According to DFT (r2SCAN), ZrTiC (R3m, rhombohedral) has a calculated band gap of 0.0 eV.

At the PBE0 level, BAs (F$\bar{4}$3m, cubic) (in the unit cell of BP) shows a calculated band gap of 2.4 eV. In the lab, unstrained BAs (F-43m) shows a band gap of 1.8 eV (approximate value).